Calculated properties

At the r2SCAN-D4//ωB97X-D3(BJ) level, the gas-phase dissociative electron attachment e⁻ + CH2FCN → CH2FC⁻ (as loosely held pieces) + N (parent molecule: fluoroacetonitrile) (remark: not checked against measurements) shows a thermodynamic threshold energy at 0 K of 4.27 eV.
According to PBEsol on rescaled r2SCAN geometries, a free-standing 0.63 nm thick (100) film of Mo (space group Im-3m) (4 atomic layers, with 10.1 F atoms/nm² adsorbed in an ordered layer on the top face) (remark: this method missed its lab check on elements' work functions) has a WF (avg. of top and bottom faces) of 4.68 eV.
At the r2SCAN meta-GGA level, a free-standing 0.56 nm thick (10-10) film of molybdenum phosphide (MoP) (space group P-6m2, no. 187) (thickness: 4 atomic layers, surfaces: nonequivalent, top termination: P) shows a separation of atomic planes 1 and 2 from the top after relaxation of 1.026 Å, a separation of atomic planes 2 and 3 from the top after relaxation of 1.857 Å and a separation of atomic planes 3 and 4 from the top after relaxation of 0.674 Å.
At the rev-vdW-DF2 level, Cu3/(NH2 + H)/Si(100)-(2×1) (one pair on each dimer, all NH2 on the same side of the row) (most stable configuration found, no reaction with the surface) (remark: the same calculation in r2SCAN+rVV10 missed its lab check; may include a change of the surface itself; an atom lies within the surface; rests on an intact structure that is metastable against reacting with the surface; the flat form may be barely stable, or a saddle) shows an excess energy per atom relative to the bulk metal of 1.10 eV and a cluster binding energy per atom with respect to atoms in vacuum (> 0 if bound) of 2.49 eV.
At the optB88-vdW//r2SCAN+rVV10 level, the reaction C3H7Cl2Si* + H2O → C3H8Cl2OSi + H* at a full inhibitor layer of trichloro(propyl)silane (bound by Si(nPr)Cl3 + H* → SiC3H7Cl2* + HCl; 2.6 per nm²) on amorphous Si3N4 surface with 4.3 NH2 nm⁻² and 4.3 NH nm⁻² (cell footprint 1.16 nm²) (remark: r2SCAN+rVV10 missed its lab check on layers' densities and losses; its edge-sharing tetrahedra may be unusually reactive; one patch of a glass that a learned potential made; the slab has a lower form) shows a reaction energy from the separated reactants to the adsorbed products of -0.63 eV, a ΔE_rxn (separated reactants → separated products) of 0.39 eV and a byproduct desorption energy, E_des of 1.02 eV.
At the ωB97M-V//r2SCAN+rVV10 level, the reaction LaI* + F* + HI(g) → LaI2* + HF(g) at a top La atom (originally bonded to 9 F) on LaF3(0001) (1.33 nm² cell) (remark: not checked against measurements) shows an energy of reaction for ligand uptake of -0.21 eV.
According to r2SCAN+rVV10, a freestanding ZrO2 membrane with (001) faces and 6 cation layers, derived from the polar oIII polymorph (Pca2_1) (polar axis c, each side gains 2 HF for every 27 Å² cell, face names follow the film's polarization when cut) (remark: not checked against measurements; the film left that phase as it relaxed, and what it became depends on the search; rough, as the bare film leaves this phase) has an average adsorption energy E_ads per HF molecule, referenced to the clean slab (negative if favourable) of -2.413 eV.
At the r2SCAN on r2SCAN+rVV10 geometries level, a Si atom (in C3H9Si; bonded to 3 C, and to Si of the surface) of reacted SiMe3Cl (split into C3H9Si (on Si) and Cl (on Si)) on bare (010) surface of NiSi (space group Pnma, b < a and b < c) (coverage = 0.89/nm2) (remark: the thin slab distorts; the surface is metastable, as it has a lower form; other products may be lower) shows a Q_Bader of Si (ground state) of 2.32 e, a Bader charge of Si with the core hole (hole charge included) of 1.02 e and a number of electrons gained by the adsorbate on core-hole formation from Bader analysis, which overestimates the charge transfer of 1.16.
According to rev-vdW-DF2 + harmonic transition-state theory, inward diffusive transport of O at the mixed Al–Co termination of CoAl(110) (10.3 oxygen adatoms per square nanometer (7 per cell), all left on the surface but the most weakly bound, which moves from its best surface site to its best buried site no deeper than 2.15 Å) (remark: not checked against measurements; magnetic, but relaxed without spin) has a log10 k (k in s⁻¹) at 200 °C of -0.5, a log10 k (k in s⁻¹) at 300 °C of 1.8 and a log10 k (k in s⁻¹) at 400 °C of 3.5.
According to ωB97X-D3(BJ), the gas-phase reaction H2O + cyclo[OSiH2OSiH2OSiH2] → HOSiH2OSiH2OSiH2OH (second reactant: a molecular model of a siloxane ring of three Si; surface modeled: silica) has a reaction-centre Si charge in the product by Hirshfeld partitioning of 0.48 e.
At the rev-vdW-DF2 level, the reaction Hf(HBr)(NH)* → Hf(NH)* + HBr* on Hf/N-terminated HfN(100) (remark: this method missed its lab check; the program warned about an electronic state; a pose with a barely broken bond is lower; a lower path, on which other bonds change too, may exist; a reactant or product has no intact minimum) shows a reaction barrier measured from the adsorbed reactant of 0.57 eV.
According to r2SCAN+rVV10, the polar Pca2₁ phase of ZrO2 with 9.38 cat.% Zn and compensating vacancies on 4.69% of O sites (σ = 0, single SQS configuration, Zr29Zn3O61) (remark: not checked against measurements) has a cell parameter a of 5.243 Å, a b lattice parameter of 5.049 Å and a unit-cell parameter c of 5.109 Å.
According to DD-PBE0 on HSE06 geometries, the hydrogen interstitial neighboring boron at the carbon position in 4H-silicon carbide (4H polytype, charge -1, spin 1/2, on the quasi-cubic site of C, about Cs symmetry, nucleus: Si with 1 H at 1.68 Å, 3 C at 1.87 to 1.90 Å and 1 B at 1.98 Å, 1.68 Å from the atom with the most spin) (remark: this charge is never the stable one; the isotropic part lacks core polarization) has an isotropic part of the ²⁹Si hyperfine tensor of -39.3 MHz and an anisotropic HF interaction constant b for ²⁹Si (defined by A∥ = a + 2b) of -4.39 MHz.
At the r2SCAN+rVV10 level, Ga-doped m-ZrO2 (P21/c), 12.5 cat% Ga, with 3.12% compensating O vacancies (polar-phase (111) in-plane lattice, ε_∥ = -2%, this phase in its lowest-energy epitaxial orientation, single quasirandom Zr28Ga4O62 supercell) (remark: the monoclinic phase is strongly distorted) shows an effective coordination of Ga atoms of 4.7, an average bond distance of Ga to its bonded neighbors of 1.923 Å, an effective coordination of Zr atoms of 6.2, an average bond distance of Zr to its bonded neighbors of 2.119 Å, an effective coordination of O atoms of 3.1 and an average bond distance of O to its bonded neighbors of 2.094 Å.
At the transition-state theory on r2SCAN+rVV10 level, the reaction O-H* + AlMe2(OiPr) → O-AlMe2* + iPrOH (AlMe2(OiPr) = isopropoxodimethylaluminium) on OH-terminated amorphous HfO2 (6.7 OH nm⁻²) (1.19 nm² slab cell, gas phase at 10 Pa) (remark: this method missed its lab check on sticking probabilities; includes a rearrangement of the surface; one patch of a glass that a learned potential made) shows a log10 of the net rate per site in s⁻¹ at 150 °C, ignoring competing reactions of 4.4, a log10 of the net rate per site in s⁻¹ at 250 °C, ignoring competing reactions of 4.3, a log10 of the net rate per site in s⁻¹ at 350 °C, ignoring competing reactions of 4.3 and a log10 of the net rate per site in s⁻¹ at 450 °C, ignoring competing reactions of 4.3.
According to RPBE ΔSCF on r2SCAN+rVV10 geometries, an O atom (bonded to 3 Ru of the surface) of reacted N2O (split into N2 (on Ru) and O (on Ru)) on clean Ru(0001) (coverage = 0.99/nm2) (remark: other products may be lower) has an O 1s core-electron binding energy (CEBE) from E_F on a scale anchored to one measured line of 530.45 eV.
According to r2SCAN meta-GGA, a carbon vacancy in diamond (carbon) (most stable configuration of each charge state) (remark: the spin is unsure) has a lowest eigenvalue of the elastic dipole tensor in charge state 0 (positive for lattice expansion) of -3.4 eV, a second-largest principal component of the elastic dipole tensor for charge state 0 (positive if the defect expands the lattice) of 5.2 eV and a maximum eigenvalue of the elastic dipole tensor P_ij for q = 0 (positive = expansive) of 5.2 eV.
According to LDA on r2SCAN+rVV10 geometries, a freestanding Hf0.5Zr0.5O2 membrane with (100) faces and 6 cation layers, derived from the centrosymmetric Pbcn polymorph ((hkl) in the 4.9 × 5.7 × 5.2 Å cell setting, Hf/Zr ordered in alternate planes, in-plane ε_xx = ε_yy = -3%, no adsorbates) (remark: not checked against measurements) has a total energy of the uncleaved crystal at matching strain relative to that of undeformed monoclinic bulk (space group P21/c) of 191.6 meV per cation.
At the scalar-relativistic CCSD(T) level, the Sr + Xe system (two neutral atoms in free space) (lowest state found, E(AB) − E(A) − E(B)) (remark: not checked against measurements) shows a potential energy of interaction with the atoms 0.4 Å apart of 5557.4 eV, a potential energy of interaction with the atoms 0.45 Å apart of 3969.9 eV, a potential energy of interaction with the atoms 0.5 Å apart of 2948.4 eV, a potential energy of interaction with the atoms 0.6 Å apart of 1724.4 eV, a potential energy of interaction with the atoms 0.7 Å apart of 1030.0 eV and a potential energy of interaction with the atoms 0.8 Å apart of 629.6 eV.
According to r2SCAN+rVV10, polar o-HfO2 co-doped on the cation sublattice with Y (6.25%) and Nb (6.25%) (σ = 0, single SQS configuration, Hf28Y2Nb2O64) has an effective coordination of Y atoms of 6.8, an average bond distance of Y to its bonded neighbors of 2.256 Å, an effective coordination of Hf atoms of 6.7, an average bond distance of Hf to its bonded neighbors of 2.131 Å, an effective coordination of Nb atoms of 6.5 and an average bond distance of Nb to its bonded neighbors of 2.045 Å.
According to r2SCAN-D4/SMD//B3LYP-D4, the aqueous cleavage of the Si-N bond of Si(NH2)3-NH2 (a cluster model of silicon nitride) by H3PO4 with H3O⁺ (3 further explicit waters, etchant at 1 mol/L, its parts already together, associative path) (remark: this method missed its lab check) has a free energy of the pre-reaction complex with respect to the isolated reactants at 25 °C of -60.6 kJ/mol, a Gibbs free energy of the first transition state (Si-O bond formation) relative to the separated reactants at 25 °C of -44.0 kJ/mol, a ΔG(INT1, adduct) at 25 °C relative to separated reactants of -78.8 kJ/mol, a ΔG(separated reactants → adduct Int2) at 25 °C of -67.8 kJ/mol, a Gibbs energy ΔG at 25 °C of transition state 2 (4 hydrogen transfers) referenced to infinitely separated reactants of -73.4 kJ/mol and a relative free energy ΔG of the adduct INT3 at 25 °C with the separated reactants as reference of -144.2 kJ/mol.
At the HSE06 on r2SCAN geometries level, a Zn atom (neighbours O at 1.97, 1.97, 2.03 and 2.09 Å; H at 1.82 Å; nearest metal In at 2.90 Å; 1.82 Å from the defect) at interstitial H (charge 0; as H on metal; nearest metals Zn at 1.8 Å, Zn at 1.8 Å, Zn at 2.9 Å, Zn at 3.1 Å and In at 3.6 Å) in amorphous In-Zn-O with In:Zn = 1:1 (remark: a learned potential made the glass; the isotropic part lacks core polarization; this form is never the stable one in HSE06) shows a Fermi contact term a_iso for ⁶⁷Zn of -48.3 MHz, a smallest-magnitude ⁶⁷Zn A-tensor principal component of -35.0 MHz, a principal value of A(⁶⁷Zn) with the second-largest magnitude of -52.7 MHz and a principal ⁶⁷Zn hyperfine coupling constant of largest magnitude of -57.1 MHz.
According to scalar-relativistic r2SCAN, an isolated pair of neutral N and Br atoms (lowest electronic state found) has an E(next) − E(lowest) for the electron configurations found at R = 0.4 Å of 0.05 eV, an E(next) − E(lowest) for the electron configurations found at R = 0.45 Å of 0.09 eV, an E(next) − E(lowest) for the electron configurations found at R = 0.5 Å of 0.45 eV, an E(next) − E(lowest) for the electron configurations found at R = 0.6 Å of 0.14 eV and an E(next) − E(lowest) for the electron configurations found at R = 0.7 Å of 0.85 eV.
At the r2SCAN ΔSCF on r2SCAN+rVV10 geometries level, a Ru atom (in C8H10O2Ru; bonded to 6 C, and to 2 Al of the surface) of reacted tricarbonyl(2,3-dimethylbutadiene)ruthenium (split into C8H10O2Ru (on Al and Ru) and CO (on Ru)) on clean RuAl(110) (coverage = 1.00/nm2) (remark: not checked against measurements; other products may be lower; less sure for a transition metal in a compound) shows a core-level Ru 3d5/2 binding-energy shift (relative to Ru bonded to 7 C in gaseous Ru(dmbd)(CO)3, after adding the adsorbate-free surface's work function) of -2.88 eV, an initial-state part of the Ru 3d5/2 shift (relative to Ru bonded to 7 C in gaseous Ru(dmbd)(CO)3, after adding the adsorbate-free surface's work function) of -0.40 eV and a final-state (screening) part of the Ru 3d5/2 shift (relative to Ru bonded to 7 C in gaseous Ru(dmbd)(CO)3, after adding the adsorbate-free surface's work function) of -2.48 eV.